When the (011) surface of Sr2ZnUO6 (P21/c) is calculated with r²SCAN, the VBM depth below vacuum is 5.03 eV. When La6IrO12 (R-3) is calculated with r²SCAN+rVV10, the G is 53 GPa and the E-modulus is 140 GPa. When Sr2CdWO6 (P21/c) is calculated with G0W0@r²SCAN (with r²SCAN's spin-orbit coupling added), the theoretical direct QP gap (G₀W₀+SOC) is 5.11 eV and the theoretical direct QP gap minus fundamental QP gap (G_0W_0, SOC included) is 0.06 eV. We ran r²SCAN+rVV10 on TiB12 (110) (Fm-3m) and found that its work function Φ is 4.48 eV.